Simulation summary

| Formula | System | Method | Remark | Result |
|---|---|---|---|---|
| bare tungsten(110) | bis(tert-butylimido)bis(dimethylamido)molybdenum adsorbed on a full inhibitor layer of aniline (bound by aniline → C6H6N* + ½ H2; 2.7 per nm²), less one molecule per cell,, A = 1.48 nm² per cell | transition-state theory on r2SCAN+rVV10 | not checked against measurements; with estimated vibrations | Arrhenius activation energy for molecular desorption (250 °C) 1.14 eV; log10 of the prefactor of molecular desorption in s⁻¹ at 250 °C 19.7; log10(k_des/s⁻¹) for molecular desorption at 150 °C 6.2; log10(k_des/s⁻¹) for molecular desorption at 250 °C 8.8; log10(k_des/s⁻¹) for molecular desorption at 350 °C 10.5 |
| OH-terminated amorphous Ta₂O₅ (4.7 OH nm⁻²) | dicarbonyl(methylcyclopentadienyl)(nitrosyl)molybdenum adsorbed, A = 1.27 nm² per cell | transition-state theory on rev-vdW-DF2//r2SCAN+rVV10 | not checked against measurements; one patch of a glass that a learned potential made; the slab has a lower form | Arrhenius activation energy for molecular desorption (250 °C) 1.00 eV; log10(k_des/s⁻¹) for molecular desorption at 150 °C 7.1; log10(k_des/s⁻¹) for molecular desorption at 250 °C 9.3; log10(k_des/s⁻¹) for molecular desorption at 350 °C 10.9; log10(k_des/s⁻¹) for molecular desorption at 450 °C 12.0 |
| hydroxylated rutile SnO₂(110) (4.7 terminal and 4.7 bridging OH per nm²) | MoF6 adsorbed, A = 1.29 nm² per cell | transition-state theory on optB88-vdW//r2SCAN+rVV10 | not checked against measurements; includes a surface proton's move; sensitive to the slab's thickness | Arrhenius activation energy for molecular desorption (250 °C) 0.96 eV; log10(k_des/s⁻¹) for molecular desorption at 150 °C 6.0; log10(k_des/s⁻¹) for molecular desorption at 250 °C 8.2; log10(k_des/s⁻¹) for molecular desorption at 350 °C 9.7; log10(k_des/s⁻¹) for molecular desorption at 450 °C 10.7 |
| disordered RuO2 layer on Ru(0001), with 3.8 OH per nm² (a model of ruthenium's native oxide) | 3-hexyne adsorbed, 1.57 nm² cell | transition-state theory on r2SCAN+rVV10 | not checked against measurements; one patch of a glass that a learned potential made | Arrhenius activation energy for molecular desorption (250 °C) 1.31 eV; log10 of the prefactor of molecular desorption in s⁻¹ at 250 °C 19.0; log10(k_des/s⁻¹) for molecular desorption at 150 °C 3.3; log10(k_des/s⁻¹) for molecular desorption at 250 °C 6.4; log10(k_des/s⁻¹) for molecular desorption at 350 °C 8.4; log10(k_des/s⁻¹) for molecular desorption at 450 °C 9.8 |
| bare W-terminated (0001) surface of WC | MoO2Cl2 adsorbed, A = 0.88 nm² per cell | transition-state theory on r2SCAN+rVV10 | not checked against measurements; a bond of the adsorbed molecule is much longer than in the gas; a lower, reacted state exists; a structure isn't fully relaxed | Arrhenius activation energy for molecular desorption (250 °C) 4.33 eV; log10 of the prefactor of molecular desorption in s⁻¹ at 250 °C 18.2; log10(k_des/s⁻¹) for molecular desorption at 150 °C -33.4; log10(k_des/s⁻¹) for molecular desorption at 250 °C -23.5; log10(k_des/s⁻¹) for molecular desorption at 350 °C -16.8; log10(k_des/s⁻¹) for molecular desorption at 450 °C -12.0 |
| SiOCH model surface of methylated a-SiO₂ (2.8 Si-CH₃/nm², 1.4 OH/nm²) | bis(N,N'-diisopropylacetamidinato)manganese adsorbed on a full inhibitor layer of (dimethylamino)trimethylsilane (bound by SiMe3(NMe2) + H* → SiC3H9* + C2H7N; 0.7 per nm²), A = 1.45 nm² per cell | transition-state theory on ωB97M-V//r2SCAN+rVV10 | not checked against measurements; one patch of a glass that a learned potential made; the slab may have a lower form; with estimated vibrations | Arrhenius activation energy for molecular desorption (250 °C) 1.02 eV; log10(k_des/s⁻¹) for molecular desorption at 150 °C 7.8; log10(k_des/s⁻¹) for molecular desorption at 250 °C 10.1; log10(k_des/s⁻¹) for molecular desorption at 350 °C 11.7 |
| adsorbate-free amorphous HfO₂ | methoxo(methyl)bis(methylcyclopentadienyl)hafnium adsorbed, A = 1.19 nm² per cell | transition-state theory on optB88-vdW//r2SCAN+rVV10 | not checked against measurements; crowded by its periodic images; one patch of a glass that a learned potential made; the adsorbed molecule has a nearly broken bond | Arrhenius activation energy for molecular desorption (250 °C) 2.69 eV; log10(k_des/s⁻¹) for molecular desorption at 150 °C -11.7; log10(k_des/s⁻¹) for molecular desorption at 250 °C -5.5; log10(k_des/s⁻¹) for molecular desorption at 350 °C -1.4; log10(k_des/s⁻¹) for molecular desorption at 450 °C 1.6 |
| clean C54-TiSi₂(001) | dimethylbis(methylcyclopentadienyl)hafnium adsorbed, A = 1.57 nm² per cell | transition-state theory on optB88-vdW//r2SCAN+rVV10 | not checked against measurements; includes a rearrangement of the surface; the slab has a lower form | Arrhenius activation energy for molecular desorption (250 °C) 1.65 eV; log10(k_des/s⁻¹) for molecular desorption at 150 °C -1.4; log10(k_des/s⁻¹) for molecular desorption at 250 °C 2.3; log10(k_des/s⁻¹) for molecular desorption at 350 °C 4.9; log10(k_des/s⁻¹) for molecular desorption at 450 °C 6.7 |